Simulation summary

r2SCAN+rVV10 predicts that a neutral Sn atom on Si's site in biaxially strained (+1.5%) clean Si(001)-(2×1) (periodic surface cell, 2.44 nm²) has a mean length of the Sn atom's bonds to the host (in the ninth atomic layer) of 2.54 Å.

r2SCAN+rVV10 gives a neutral Sn atom on Ge's site in hydrogen-terminated Ge(001)-2×1 surface (periodic surface cell, 1.28 nm²) an average Sn–host bond length for Sn in the sixth atomic layer of 2.58 Å and a mean length of the Sn atom's bonds to the host (in the ninth atomic layer) of 2.58 Å.